Calculated properties

a regular C-C bond near the interface of SiO2 on the polar faces of 4H-SiC (model 4), 1.1 Å into the 4H-SiC from interface 1, the Si face, (0001), of 4H-SiC against SiO2, total charge 0, reaction: C-C + HCl → C-Cl + H-C by r2SCAN + harmonic transition-state theory (remark: one path at one site in one model; only H's modes are counted, with one too many at the saddle; no tunnelling; not checked against measurements) => ratio of forward rate constants for H and D, k_f(H)/k_f(D), at 125 °C 0.5, ratio of forward rate constants for H and D, k_f(H)/k_f(D), at 400 °C 0.7
amorphous TiO2 with 4.1 OH/nm², reaction O-[C3H9Si]* + HfCl4 → O-HfCl3* + [C3H9Si]Cl at a full inhibitor layer of (dimethylamino)trimethylsilane (bound by SiMe3(NMe2) + H* → SiC3H9* + C2H7N; 3.4 per nm²), in-plane cell area 1.46 nm², pressure of the gas 10 Pa by transition-state theory on optB88-vdW//r2SCAN+rVV10 (remark: not checked against measurements; from a constrained structure, not a true saddle; includes a rearrangement of the surface; one patch of a glass that a learned potential made; the top may be a constrained point on the way into the layer; with estimated vibrations) => log10 k_r (reverse reaction, k_r in s⁻¹) at 250 °C 2.3
the gas-phase reaction CH3C(O)OH + Si(OH)3(Si(OH)3) → SiH(OH)3 + Si(OH)3(OC(O)(CH3)), second reactant: a molecular model of an oxygen vacancy, which is an Si-Si bond; surface modeled: silica by transition-state theory with Eckart tunneling on r2SCAN-D4//ωB97X-D3(BJ) (remark: not checked against measurements) => log10 k at 100 °C (high-pressure limit, k in cm³ molecule⁻¹ s⁻¹) -29.3, log10 k at 200 °C (high-pressure limit, k in cm³ molecule⁻¹ s⁻¹) -26.6, log10 k at 300 °C (high-pressure limit, k in cm³ molecule⁻¹ s⁻¹) -24.8, log10 k at 400 °C (high-pressure limit, k in cm³ molecule⁻¹ s⁻¹) -23.6
N out-diffusion at the Ir(111) surface, areal density 1.7 N atoms/nm², from the strongest binding site no more than 2.15 Å below the surface to the strongest one on it by BEEF-vdW on rescaled rev-vdW-DF2 geometries => ZPE-uncorrected overall barrier 0.11 eV
Ni/Si-terminated NiSi(111): SiCl3OC(CH3)(CHC(CH3)(O))* -> SiCl2OC(CH3)(CHC(CH3)(O))* + Cl* by RPBE//rev-vdW-DF2 (remark: not checked against measurements; a lower, chelated state may have been missed; the surface itself rearranges) => reaction energy at infinite separation of the adsorbed species -1.13 eV
4H-silicon carbide [P63mc, No. 186], N hopping between interstitial positions, path: the lowest for long-range travel within one plane, charge 0 by DFT-PBEsol (remark: a rival form or path lies close; the supercell may bias an open shell's anisotropy; not checked against measurements) => lowest principal component of the activation elastic dipole tensor, transition state minus the orientation average of the ground state (positive if the crystal expands) -8.5 eV, intermediate principal value of the saddle-point elastic dipole tensor relative to the orientation-averaged ground state (positive = expansive) -6.1 eV, maximum eigenvalue of the elastic dipole difference P_saddle − ⟨P_gs⟩, with ⟨ ⟩ the average over orientations (positive = expansive) 10.3 eV
amorphous InGaZnO4 (a-InGaZnO4), O atom (bonded to 2 Ga and 1 Zn; 2.68 Å from the defect) at interstitial H (charge -1; as a hydroxyl; nearest metals Ga at 2.3 Å, Ga at 2.4 Å, Ga at 2.7 Å, Zn at 2.7 Å and Zn at 2.7 Å) by LAK on r2SCAN geometries (remark: such values missed their lab check; a learned potential made the glass; the structure isn't a minimum in HSE06; it may ionize in a larger cell; metals trap two of the electrons, and in HSE06 such forms are almost never as stable as charge +1; includes a lasting rearrangement of the glass) => ¹⁷O QCC (C_Q) 4.39 MHz
atomic I adlayer on the Si-terminated ZrSi2(021) surface (c < a < b), supercell area of 0.92 nm² by optB88-vdW//rev-vdW-DF2 (remark: not checked against measurements; the surface itself rearranges; at best metastable in rev-vdW-DF2) => mean formation energy per adsorbate at 7.6 per nm², against I2(g) -1.27 eV
baddeleyite-type hafnium oxide, Li_Hf, q = -1 by DFT-r2SCAN => QTAIM charge of a single O atom 2.6 Å away from the defect centre -1.32 e, avg. Bader charge (2 Hf sites, 3.2 Å from defect center) 2.64 e, avg. Bader charge (2 Hf sites, 3.5 Å from defect center) 2.65 e, avg. Bader charge (2 O sites, 3.5 Å from defect center) -1.30 e, avg. Bader charge (2 O sites, 3.6 Å from defect center) -1.29 e, QTAIM charge of a single Hf atom 3.6 Å away from the defect centre 2.62 e
fluorinated (-111) facet of m-ZrO2 carrying 18.0 F per square nanometre, reaction ZrCl* + F* + HCl(g) → ZrCl2* + HF(g) at a top Zr atom (originally bonded to already come out onto the surface, 6.4 Å from its site, and has 6 F), after surface restructuring, in a cell of 1.33 nm² by rev-vdW-DF2//r2SCAN+rVV10 (remark: not checked against measurements; the surface has many rebuilt forms, and lower ones may exist; the surface is metastable, as it has a lower form) => energy change on ligand uptake 0.27 eV
gaseous TiCl2(NH2)2, name: diamidodichlorotitanium by ωB97X-D3(BJ) => E_ZPE 1.440 eV
surface reaction AlH(CH3)2(ads) + IrF6(ads) → AlH(CH3)2F(ads) + IrF5(ads) on Al/Ir-terminated IrAl(110) by harmonic transition-state theory on rev-vdW-DF2 (remark: this method missed its lab check on barriers; a bond is so stretched that an adsorbate may be little more than its pieces; the barrier may be far too high, as the path may not begin at the reactant's lowest pose; the saddle is mainly another motion than the bond's breaking; further bonds break past the saddle) => log10(k_rev/s⁻¹) at 300 °C, per site at unit coverages -18.8
gas-phase dissociation V(OiPr) → V + OiPr by B2GP-PLYP-D3(BJ)//ωB97X-D3(BJ) (remark: not checked against measurements; a ground state's spin is unsure) => bond dissociation energy (BDE) at 0 K 3.83 eV
post-reaction complex of the ligand exchange NiCl2 + AlH3 → NiHCl + AlH2Cl in the gas phase, spin triplet by ωB97M-V//ωB97X-D3(BJ) (remark: not checked against measurements) => H(298 K) − ΣH(free reactants, 298 K) -182.3 kJ/mol
amorphous In2O3 (a-In2O3), In atom (bonded to 6 O; 3.75 Å from the defect) at an O vacancy (charge 0; the missing O was bonded to 3 In; nearest metals In at 1.5 Å, In at 2.0 Å, In at 2.3 Å, In at 3.4 Å and In at 3.6 Å) by DFT-r2SCAN (remark: not checked against measurements; a learned potential made the glass; it may ionize in a larger cell; with the core hole its sign may differ) => initial-state chemical shift of the In 1s binding energy from its mean in the defect-free film -0.01 eV, initial-state indium 1s core-electron binding energy minus that of the same atom without the defect 0.11 eV
H-covered Pt(111) at a coverage of 15.0 H atoms/nm², starting from the clean surface, reaction H(g) → H(surface), 0.80 nm² supercell by RPBE//r2SCAN+rVV10 (remark: r2SCAN+rVV10 missed its lab check; a rebuilt layer, which a real surface needn't reach; r2SCAN+rVV10's magnetism here may be an artefact) => mean ΔE_rxn from zero up to this coverage -2.55 eV
Rh(211): SiH3OC(CF3)(CHC(CF3)(O))* -> SiH2OC(CF3)(CHC(CF3)(O))* + H* by optB88-vdW//rev-vdW-DF2 (remark: the same calculation in rev-vdW-DF2 missed its lab check; a much lower path may exist; it probably has a faster way to split; no saddle was found on the path; further bonds break past the saddle) => maximum energy along the proposed reaction path, relative to the adsorbed reactant 1.98 eV, E_max of the proposed path vs. gas-phase reactant -0.54 eV
Ge–Si bond oxidation in GeHF2-SiH3 (SiGe cluster model) by aqueous H2O2, stepwise oxidation mechanism, 3 additional explicit waters, etchant concentration 1 mol/L by LC-ωPBE-D3(BJ)/SMD//B3LYP-D4 (remark: this method missed its lab check) => free energy of the pre-reaction complex with respect to the isolated reactants at 25 °C 25.4 kJ/mol, Gibbs free energy of the first intermediate (bond intact) relative to the separated reactants at 25 °C 59.1 kJ/mol, free energy of INT2 (bond broken, no replacement group bound) with respect to the isolated reactants at 25 °C 58.7 kJ/mol, Gibbs energy of the third transition state relative to the separated reactants (Ge-O forms, O-O breaks and H transfer, 25 °C) 126.2 kJ/mol, ΔG(separated reactants → product complex) at 25 °C -429.9 kJ/mol
isolated Co⁰–Ag⁰ atom pair, collision: head-on, energy: CM frame, electronic state: lowest found by scalar-relativistic r2SCAN (remark: not checked against measurements) => minimum interatomic separation R_min in a collision at 300 eV 0.824 Å, minimum interatomic separation R_min in a collision at 1000 eV 0.607 Å, minimum interatomic separation R_min in a collision at 3000 eV 0.4343 Å
gaseous GaH(OMe), name: hydrido(methoxo)gallium by ωB97X-D3(BJ) => center–ligand internuclear distance R(Ga–H) 1.595 Å, Ga–O separation 1.790 Å, angle between the Ga–H and Ga–O bonds 113 °
fourth intermediate in the aqueous cleavage of the Si-N bond of Si(NH2)F2-NH2 (a cluster model of silicon nitride) by water (helped by H3PO4), 3 further explicit waters, etchant at 1 mol/L, associative path; at this point: adduct by ωB97M-V/SMD//B3LYP-D4 => Si–N(leaving group) Wiberg bond index 0.47, IAO charge on the central Si atom 1.89 e, q_IAO(leaving N) -0.76 e
amorphous Ta2O5 with 4.7 OH/nm², reaction Ru(tmm)(CO)3 → Ru(tmm)(CO)2* + CO (Ru(tmm)(CO)3 = tricarbonyl(trimethylenemethane)ruthenium) at a full inhibitor layer of ethanol (bound by EtOH + OH* → C2H5O* + H2O; 4.7 per nm²), surface cell area 1.27 nm² by r2SCAN+rVV10 (remark: not checked against measurements; a surface atom is drawn up, over an unknown barrier; from a constrained structure, not a true saddle; one patch of a glass that a learned potential made; the slab has a lower form) => ΔE‡ relative to the separated reactants 3.13 eV, activation barrier from the adsorbed state 3.66 eV, E_TS(inhibited) − E_TS(uninhibited), each at its best site 2.44 eV
Mo(110)-(2×1) with 0.5 ML of O in threefold hollow sites, C atom (in C4H9S; bonded to 2 H and 2 C; one of 2 alike) of reacted BuSH (split into C4H9S (on Mo) and H (on Mo)), surface coverage 0.89 nm⁻² by PBEsol ΔSCF on r2SCAN+rVV10 geometries (remark: not checked against measurements; other products may be lower; the hole is probably overscreened in this small cell) => core-level C 1s binding-energy shift (relative to C bonded to 2 H and 2 C in gaseous BuSH, 1.52 and 1.53 Å from its heavy neighbours, after adding the adsorbate-free surface's work function) -0.89 eV
HfI4 adsorbed on bare β-Mo2N(001), coverage 0.69 per nm², intact by rev-vdW-DF2 (remark: the same calculation in r2SCAN+rVV10 missed its lab check; the surface is metastable, as it has a lower form) => binding energy to the surface (negative if bound) -4.57 eV